Computed values

r²SCAN predicts that EuBr3 (Cmcm) has a volume of 31.2 Å³ per atom. HSE06 gives CaAc$_2$HfO$_6$ (R3, No. 146) a volume of 15.4 Å³ per atom. r2SCAN+rVV10 predicts that BaHfCl$_6$ (P$\bar{3}$1c, No. 163) has an energy of formation of -2.46 eV per atom. r2SCAN+rVV10 predicts that RbMn$_3$CrO$_8$ (Cm, No. 8) has a bulk modulus of 169 GPa. r2SCAN+rVV10 predicts that YCuOSe (P4/mmm, No. 123) has a net moment of 0.00 μB per atom. PBE predicts that LiCrVF$_6$ (P$\bar{3}$1c, No. 163) has a calculated least direct gap of 0.47 eV. r2SCAN+U gives CoGe(BO$_3$)$_2$ (R$\bar{3}$, No. 148) (remark: the magnetic order is undecided) a largest atomic moment of 2.66 μB, a magnetisation of 0.40 T and a lead of parallel spins over the best other order of 0.0 meV per magnetic atom. r2SCAN+rVV10 gives Y$_3$BiO$_4$I$_4$ (P4mm, No. 99) an energy of formation of -2.55 eV per atom.